DFT results

amorphous In-Ga-Zn oxide (In:Ga:Zn = 1:1:4), O atom (bonded to 1 In, 1 Ga and 1 Zn; to 2 In, 1 Ga and 1 Zn without the defect; 3.04 Å from the defect) at an O vacancy holding two H (charge 0; as two H on metals; the missing O was bonded to 1 Ga and 2 Zn; nearest metals Zn at 1.8 Å, Zn at 1.9 Å, Ga at 2.4 Å, Zn at 3.3 Å and Ga at 3.3 Å)
functional: LAK on r²SCAN geometries
remark: such values missed their lab check; a learned potential made the glass
¹⁷O C_Q: 4.03 MHz

amorphous InGaZnO4 (cooled at 270 K/ps), O atom (bonded to 2 Ga and 1 Zn; 1.91 Å from the defect) at an O vacancy (charge +2; the missing O was bonded to 1 In, 1 Ga and 2 Zn; nearest metals In at 2.4 Å, Zn at 2.4 Å, Ga at 2.6 Å, Zn at 3.0 Å and Zn at 3.2 Å)
functional: LAK on r²SCAN geometries
remark: such values missed their lab check; a learned potential made the glass
¹⁷O C_Q: 3.83 MHz

a single Ir adatom on bare β-Mo2N(001), unreacted with the surface
functional: RPBE
remark: the same calculation in r2SCAN+rVV10 missed its lab check; rests on an intact structure that is metastable against reacting with the surface
adatom binding energy E_b, free-atom reference (positive = bound): 5.66 eV

wurtzite AlN in P63mc, In on Al's site, neutral, 1e20 defects/cm³
functional: PBEsol (partly with r²SCAN force constants) + T-matrix and Boltzmann transport
remark: the same calculation in r2SCAN missed its lab check
mode-averaged phonon scattering rate at 2 THz due solely to defect-induced mass disorder: 2.0 ns⁻¹
mode-averaged phonon scattering rate at 3 THz due solely to defect-induced mass disorder: 19 ns⁻¹
mode-averaged phonon scattering rate at 4 THz due solely to defect-induced mass disorder: 180 ns⁻¹
mode-averaged phonon scattering rate at 6 THz due solely to defect-induced mass disorder: 110 ns⁻¹
mode-averaged phonon scattering rate at 8 THz due solely to defect-induced mass disorder: 65 ns⁻¹
mode-averaged phonon scattering rate at 12 THz due solely to defect-induced mass disorder: 64 ns⁻¹

monoclinic HfO2, Na on the Hf site, charge -2, spin 1/2, about C1 symmetry, nucleus: Na with 7 O at 2.20 to 2.45 Å, part of the defect, 2.36 Å from the atom with the most spin
functional: r²SCAN on HSE06 geometries
remark: this charge is never the stable one
²³Na NQCC: 3.46 MHz
atomic spin population (Voronoi partitioning): 0.009 electrons

amorphous InGaZnO_x (In/Ga/Zn molar ratio 1/1/2), Zn atom (bonded to 4 O at 1.89 to 2.22 Å), defect-free, quenched sample 5
functional: HSE06 on r²SCAN geometries
remark: such values missed their lab check; a learned potential made the glass; the sign means little, as η is near 1
⁶⁷Zn NQCC (C_Q): -30.7 MHz

clean Si0.5Ge0.5(100)-p(2×2) surface with buckled dimers, one impact of a neutral 25 eV Ar atom, incident along the normal, on a line that passes 0.80 Å from Ge at the top and 1.81 Å from Ge 1.5 Å below the top, slab at 0 K
functional: PBEsol on r²SCAN geometries
remark: not checked against measurements; a longer run might end differently; one trajectory, not a mean
net impact-induced energy change after slab relaxation, counting departed species at rest and taking the unimpacted slab plus free projectile as zero: 1.22 eV

2H-phase MoSe2 (P63/mmc) with 6.25% substitution of Cl for Se (dopant density 2.0×10²¹ cm⁻³), bulk layered crystal, periodic array of neutral dopants, at the undoped r2SCAN+rVV10 lattice, no spin-orbit coupling
functional: r²SCAN on r²SCAN+rVV10 geometries
remark: not checked against measurements
dopant-induced VB edge shift (host-core reference): -0.061 eV
fraction of spectral weight preserved at the valence band edge: 97 %
Cl share of the VB edge: 0.5 %
spin splitting at the top of the valence band (E_minority − E_majority): 0.078 eV
CBM shift upon doping, with host-core alignment: -0.069 eV
spectral weight retained by the conduction band edge: 74 %

HCO* on ScSi(010) (Sc/Si termination, cell with c < a < b)
functional: rev-vdW-DF2
remark: the program warned about an electronic state
shortest C-Si distance (adsorbate C, surface Si): 1.86 Å
shortest C-Sc distance (adsorbate C, surface Sc): 2.51 Å
shortest O-Sc distance (adsorbate O, surface Sc): 2.14 Å
C–H bond distance in the adsorbate: 1.11 Å
C–O bond distance in the adsorbate: 1.42 Å

I-covered Ir(111) at a coverage of 7.9 I atoms/nm², starting from the clean surface, removal of one surface atom as IrI3(g), 0.76 nm² cell
functional: r²SCAN+rVV10
remark: not checked against measurements; an upper bound
minimum removal energy over the sites sampled, any ligands coming from the surface: 5.74 eV

amorphous In-Ga-Zn oxide (In:Ga:Zn = 1:2:1), Zn atom (bonded to 4 O; 3.73 Å from the defect) at interstitial H (charge +1; as a hydroxyl; nearest metals Zn at 2.4 Å, In at 2.6 Å, In at 2.6 Å, Ga at 2.9 Å and Ga at 3.0 Å)
functional: r2SCAN
remark: such values missed their lab check; a learned potential made the glass
⁶⁷Zn NQCC (C_Q): -16.7 MHz
quadrupole asymmetry parameter η: 0.35

180° (010) wall between ferroelectric domains of Pca21 orthorhombic Hf0.911Si0.089O2, with the tetragonal pattern reversed and the polar layers in register, which is locally Pbca, one random arrangement of 168 sites
functional: LDA on r²SCAN+rVV10 geometries
remark: not checked against measurements
domain wall energy density: 0.0 mJ/m²

the gas-phase reaction Rh(CO)3(NO) → Rh(CO)3 + NO
functional: ωB97M-V//PBE0-D3(BJ)
remark: not checked against measurements; unsure, as CCSD(T) disagrees
bond dissociation enthalpy at 298 K: 110.4 kJ/mol
Gibbs free energy of reaction at 298 K and 1 bar: 59 kJ/mol
Gibbs free energy of reaction at 500 K and 1 bar: 22 kJ/mol
Gibbs free energy of reaction at 700 K and 1 bar: -14 kJ/mol

amorphous In-Ga oxide (In:Ga = 2:1), O atom (bonded to 3 In and 1 Ga; 2.57 Å from the defect) at an O vacancy holding two H (charge 0; as two H on metals; the missing O was bonded to 4 In; nearest metals In at 2.1 Å, In at 2.2 Å, In at 2.6 Å, In at 2.6 Å and In at 3.5 Å)
functional: r2SCAN
remark: such values missed their lab check; a learned potential made the glass
¹⁷O C_Q: 2.28 MHz
quadrupole asymmetry parameter η: 0.79

a-InGaO (In:Ga = 1:1), O atom (bonded to 3 In and 1 Ga; 3.32 Å from the defect) at an O vacancy (charge 0; the missing O was bonded to 1 In and 2 Ga; nearest metals Ga at 1.7 Å, Ga at 1.7 Å, In at 2.5 Å, In at 2.9 Å and Ga at 3.2 Å)
functional: HSE06 on r²SCAN geometries
remark: such values missed their lab check; a learned potential made the glass
¹⁷O C_Q: -3.12 MHz

amorphous SiO2 with 4.1 OH per 100 Å² of surface, MoCl5 adsorbed on a full inhibitor layer of bis(dimethylamino)dimethylsilane (bound by SiMe2(NMe2)2 + H* → SiC4H12N* + C2H7N; 2.1 per nm²), 1.45 nm² cell
functional: transition-state theory on optB88-vdW//r²SCAN+rVV10
remark: not checked against measurements; one patch of a glass that a learned potential made; the slab has a lower form; with estimated vibrations
Arrhenius E_a for molecular desorption at 400 °C: 1.00 eV
log10 of the rate coefficient for molecular desorption in s⁻¹ at 250 °C: 8.5
log10 of the rate coefficient for molecular desorption in s⁻¹ at 400 °C: 10.7
log10 of the rate coefficient for molecular desorption in s⁻¹ at 550 °C: 12.1

β-Si3N4 in P63/m, complex formed by C on the Si site and O on the N site, charge -1, on the N site with 3 Si at 1.73 to 1.74 Å, atom: Si with 1 O at 1.63 Å and 3 N at 1.72 to 1.73 Å, 1.6 Å from the defect
functional: r2SCAN
ground-state partial charge on silicon from Bader analysis: 3.12 e
Δq_Bader(Si) relative to the pristine bulk: 0.04 e

short-circuited V/o-Hf0.5Zr0.5O2/V heterostructure (polar Pca2_1 phase, all layers (111)-oriented), 6 cation planes thick, ordered alloy, bcc V strained to fit the film, abrupt single-domain model, polarization counted from cubic fluorite
functional: LDA on r²SCAN+rVV10 geometries
remark: not checked against measurements; an electrode reconstructed
internal electric field along the film normal (positive along the polarization): 1.1 MV/cm

amorphous InGaZnO_x (In/Ga/Zn molar ratio 3/2/1), O atom (bonded to 2 In and 1 Ga; to 2 In and 2 Ga without the defect; 3.37 Å from the defect) at interstitial H (charge +1; as a hydroxyl; nearest metals Ga at 2.4 Å, Zn at 2.5 Å, Ga at 3.1 Å, In at 3.2 Å and Zn at 3.7 Å)
functional: HSE06 on r²SCAN geometries
remark: such values missed their lab check; a learned potential made the glass
¹⁷O C_Q: 3.58 MHz

gaseous ZrCl4(CO), name: carbonyltetrachlorozirconium
functional: ωB97M-V without VV10//ωB97X-D3(BJ)
net dipole moment: 2.33 D

clean (100)-oriented MgO surface, Ti atom (bonded to 4 N, and to O of the surface) of intact adsorbed Ti(NMe2)4, coverage 0.71 per nm²
functional: r²SCAN ΔSCF on r²SCAN+rVV10 geometries
remark: its lab check passed, but had no case like this; its calibration, in a metal, may not carry over; less sure for a transition metal in a compound
Ti 2p3/2 binding energy (referenced to the vacuum level of the adsorbate-free surface, calibrated to one measured line): 460.69 eV

orthorhombic Si2N2O in Cmc21, complex formed by F on the O site and a Si vacancy, charge -1, spin 1, about C1 symmetry, nucleus: F with 1 Si at 1.58 Å, part of the defect, 3.01 Å from the atom with the most spin
functional: r²SCAN on HSE06 geometries
remark: in a test radical the isotropic part was over 25% off the all-electron value
a_iso(¹⁹F): -7.41 MHz
anisotropic ¹⁹F hyperfine constant b (A∥ = a + 2b): 1.96 MHz

isolated system of one neutral potassium atom and one neutral tellurium atom, lowest electronic state found, relative to the separate atoms
functional: scalar-relativistic ωB97M-V
remark: not checked against measurements
interaction energy ΔE_int at 0.25 Å: 10201.0 eV
interaction energy ΔE_int at 0.3 Å: 6716.3 eV
interaction energy ΔE_int at 0.35 Å: 4532.1 eV
interaction energy ΔE_int at 0.4 Å: 3186.9 eV
interaction energy ΔE_int at 0.45 Å: 2320.6 eV
interaction energy ΔE_int at 0.5 Å: 1742.7 eV

one Ni adatom on 4% biaxially tensile-strained free-standing monolayer 1H-MoS2 with two S vacancies, one on each face, as near as they can be, where it lands, in a periodic sheet of 79 atoms
functional: r²SCAN+rVV10
top filled electronic level, measured from the vacuum level on the side where the atom sits: -5.73 eV
ε_LUMO relative to E_vac on the atom's side: -5.05 eV

adsorbate-free Mo(110) against non-crystalline Si3N4 with 4.3 NH2 and 4.3 NH per square nanometre, initial uptake of tetrakis(dimethylamido)molybdenum with no inhibitor, precursor at 10 Pa
functional: transition-state theory on optB88-vdW//r²SCAN+rVV10 (no better than guessing on published processes)
remark: r2SCAN+rVV10 missed its lab check on sticking probabilities; first steps on ideal surfaces, not a film's selectivity; one patch of a glass that a learned potential made; the reference surface relaxed to a lower form; the slab has a lower form; this approach missed its lab check on selectivity; uptake on Mo(110) may be too high
log10 of the Mo(110)/Si3N4 uptake rate ratio at 150 °C: 3.6
log10 of the Mo(110)/Si3N4 uptake rate ratio at 250 °C: 4.2
log10 of the Mo(110)/Si3N4 uptake rate ratio at 350 °C: 4.6

Si(CH3)3(OC(CH3)(CHC(CH3)(O))) adsorbate on the (111) surface of copper
functional: detailed balance with unit sticking on r²SCAN+rVV10//rev-vdW-DF2
remark: the same calculation in rev-vdW-DF2 missed its lab check on binding energies
common logarithm of the desorption rate coefficient k_des in s⁻¹ at 200 °C: 4.9
common logarithm of the desorption rate coefficient k_des in s⁻¹ at 300 °C: 7.2
common logarithm of the desorption rate coefficient k_des in s⁻¹ at 400 °C: 8.9

Mo(321) with adsorbed cyclo-C(CHCH)CHCHCHCHCH
functional: rev-vdW-DF2
shortest C-Mo distance (adsorbate C, surface Mo): 2.20 Å
largest C-C bond length inside the adsorbate: 1.48 Å

the reaction Al(CH3)2* → Al(CH3)* + CH3* on Rh(211)
functional: harmonic transition-state theory on RPBE//rev-vdW-DF2
log10 k_f(200 °C) in s⁻¹: 12.6
log10 k_f(300 °C) in s⁻¹: 12.6
log10 k_f(400 °C) in s⁻¹: 12.6
log₁₀(k_−1/s⁻¹), reverse step, per site with θ = 1 for each reacting adsorbate, T = 300 °C: 4.2

gas-phase ion-pair formation e⁻ + InMe(SiMe3) → InMe⁻ + SiMe3⁺ + e⁻
functional: B2GP-PLYP-D3(BJ)//ωB97X-D3(BJ)
remark: not checked against measurements
E_th (thermochemical, 0 K): 7.14 eV

tetragonal (P42/nmc) Hf0.5Zr0.5O2 with Sm on 18.8% of the cation sites and compensating vacancies on 4.69% of the O sites, stress-free, one quasi-random Hf13Zr13Sm6O61 cell
functional: HSE06 on r²SCAN+rVV10 geometries
remark: the same calculation in r2SCAN+rVV10 missed its lab check; the polar phase is strongly distorted; a more distorted form of the stress-free polar phase is lower; the tetragonal cell is distorted, and is tetragonal only on average; nearer to cubic than to tetragonal
energy relative to the polar orthorhombic Pca2_1 phase: -84.3 meV per formula unit

macedonite (PbTiO3), Zr on the Pb site, in the growth that favours it most, with chemical potentials relative to the elements of -5.86 eV for Zr and 0 eV for Pb
functional: r²SCAN with HSE06 band edges
remark: not checked against measurements
formation energy E_f of the defect with charge +2 for a Fermi level at the top of the valence band: -2.62 eV
formation energy E_f of the defect with charge +1 for a Fermi level at the top of the valence band: 0.18 eV
defect formation energy at mid-gap: 0.44 eV

unsupported 8-cation-layer (101) slab cleaved from ferroelectric o-ZrO2 (Pca21), polar axis c, 1×2 cell, with 1 × (O²⁻ added on the positive face and O²⁻ taken off on the negative face) per 74 Å² cell
functional: r²SCAN+rVV10
remark: not checked against measurements
γ_surf (mean of both faces): 1.96 J/m2
ΔE vs. bulk monoclinic (P21/c): 600.6 meV per cation
polymorph energy of the bulk from which the slab was cut, measured from the monoclinic (P21/c) bulk: 34.8 meV per cation
energy change ΔE on adding charges to the faces of the bare film, per pair (negative if exothermic): -1.734 eV
vacuum level difference between the polar faces (positive minus negative): 0.40 eV
ionisation energy minus that of the adsorbate-free film (taken from the bulk valence band edge, mean of both sides): -0.16 eV